free-standing Hf0.5Zr0.5O2 slab (parent phase: tetragonal P42/nmc, orientation: (101), cation layers: 8), indexed on a 3.6 × 3.6 × 5.2 Å cell, Hf and Zr in alternate planes, with 4 × (O replaced by 2 F) on each face per 45 Å² cell; r2SCAN+rVV10 (remark: not checked against measurements; the film left that phase as it relaxed, and what it became depends on the search); layer-averaged cation Bader charge (cation layer 7, numbered from the side with the higher vacuum level) 2.68 e; layer-averaged cation Bader charge (cation layer 8, numbered from the side with the higher vacuum level) 2.73 e